{"formula": "KP6", "sg": "Pm-3m", "xc": "LDA", "remark": "doubtful", "DOS within ~0.2 eV of EF [states/eV per atom]": 0.381}
{"formula": "Y₂Cr₂C₃", "sg": "C2/m, no. 12", "xc": "revTPSS", "DOS within ~0.2 eV of EF [states/eV per atom]": 0.664}
{"formula": "TaCoAg", "sg": "Cmcm, no. 63", "case": "ε_[010] = -0.8%, uniaxial", "xc": "r2SCAN", "DOS within ~0.2 eV of EF [states/eV per atom]": 0.593, "elastic strain energy [meV per atom]": 0.559, "uniaxial normal stress (compression negative) [GPa]": -1.272}
{"formula": "LaAu₆Si₂", "sg": "P4/mmm, no. 123", "case": "+1.6% biaxial (001) strain at constant perpendicular cell length", "xc": "r2SCAN", "DOS within ~0.2 eV of EF [states/eV per atom]": 0.363, "elastic strain energy [meV per atom]": 6.536, "⟨σ∥⟩ (tension positive) [GPa]": 3.373}
{"formula": "PtAg₃", "sg": "Pm3̄m, no. 221", "case": "under +1.2% shear between [001] and [110]", "xc": "AM05", "DOS within ~0.2 eV of EF [states/eV per atom]": 0.286, "average band velocity magnitude at EF [10⁵ m/s]": 8.462, "elastic strain energy [meV per atom]": 0.415, "τ [GPa]": 0.746}
{"formula": "Sc2AsTe", "sg": "R-3m", "case": "+3% uniaxial strain along [11-20], other dimensions held", "xc": "BEEF-vdW", "DOS within ~0.2 eV of EF [states/eV per atom]": 0.547, "average band velocity magnitude at EF [10⁵ m/s]": 3.958, "elastic strain energy [meV per atom]": 7.689, "uniaxial normal stress (compression negative) [GPa]": 3.441}
{"formula": "NbS", "sg": "P6̄m2, no. 187", "case": "ε_[11̄00] = +1.5%, uniaxial", "xc": "SCAN+rVV10", "DOS within ~0.2 eV of EF [states/eV per atom]": 0.594, "average band velocity magnitude at EF [10⁵ m/s]": 5.891, "elastic strain energy [meV per atom]": 2.511, "uniaxial normal stress (compression negative) [GPa]": 3.600}
{"formula": "Fe2CoPd3", "sg": "P2/m", "xc": "HSE06", "DOS within ~0.2 eV of EF [states/eV per atom]": 0.409, "spin polarization ratio near the Fermi energy [%]": -55.88, "maximum local spin moment [μB]": 3.538}